Computed values

Ca4CdO5 (space group I4/m)
functional: r2SCAN
first-neighbor distance r(Ca–O): 2.37 Å
first-neighbor distance r(Cd–O): 2.39 Å

CuAl (space group P4/nmm)
functional: r2SCAN
first-neighbor distance r(Cu–Al): 2.53 Å

C$_{18}$H$_8$Cl$_2$F$_3$N$_5$O$_2$ (space group P$\bar{1}$, triclinic)
functional: r2SCAN+rVV10
first-neighbor distance r(C–Cl): 1.72 Å

Th$_2$Co$_2$Au (space group Cmmm, orthorhombic)
functional: r2SCAN
first-neighbor distance r(Co–Au): 2.64 Å
first-neighbor distance r(Th–Co): 2.73 Å

V6WRu (space group Amm2)
functional: r2SCAN
V–V nearest-neighbor distance: 2.55 Å
first-neighbor distance r(V–Ru): 2.56 Å
first-neighbor distance r(V–W): 2.56 Å

ThNAt (space group P4/nmm, tetragonal)
functional: r2SCAN+rVV10
first-neighbor distance r(Th–N): 2.35 Å
first-neighbor distance r(Th–At): 3.60 Å

Cs(NH3)2Se (space group Cmcm)
functional: r2SCAN+rVV10
first-neighbor distance r(N–H): 1.02 Å
first-neighbor distance r(H–Se): 2.72 Å
first-neighbor distance r(Cs–N): 3.32 Å

Au$_2$Ge$_2$Bi (space group I4/mmm, tetragonal)
functional: r2SCAN
first-neighbor distance r(Au–Ge): 2.69 Å
first-neighbor distance r(Au–Bi): 3.25 Å

Hf$_2$Nb$_4$C$_3$P$_3$ (space group C2/c, monoclinic)
functional: r2SCAN
first-neighbor distance r(Nb–C): 2.24 Å
first-neighbor distance r(Hf–C): 2.28 Å
first-neighbor distance r(Nb–P): 2.59 Å

Ag$_4$Bi$_3$GeTe$_8$ (space group R$\bar{3}$m, rhombohedral)
functional: r2SCAN+rVV10
first-neighbor distance r(Ag–Te): 2.96 Å
first-neighbor distance r(Ge–Te): 3.03 Å
first-neighbor distance r(Bi–Te): 3.12 Å

Cr2Pd2C (space group R-3m)
functional: r2SCAN
first-neighbor distance r(Cr–C): 1.99 Å
first-neighbor distance r(Cr–Pd): 2.66 Å

MnAu14Zn (space group Amm2)
functional: r2SCAN
first-neighbor distance r(Au–Zn): 2.78 Å
first-neighbor distance r(Mn–Au): 2.79 Å
Au–Au nearest-neighbor distance: 2.85 Å